Calculated properties

Calculations on an O atom (bonded to 1 In, 2 Ga and 1 Zn; 3.98 Å from the defect) at interstitial H (charge -1; as a hydroxyl; nearest metals Ga at 2.4 Å, In at 2.6 Å, Ga at 2.7 Å, Zn at 2.8 Å and In at 3.3 Å) in non-crystalline InGaZnO₄ with LAK on r2SCAN geometries (remark: such values missed their lab check; a learned potential made the glass; it may ionize in a larger cell; metals trap two of the electrons, and in HSE06 such forms are almost never as stable as charge +1) yield a quadrupole coupling C_Q of ¹⁷O of -4.18 MHz.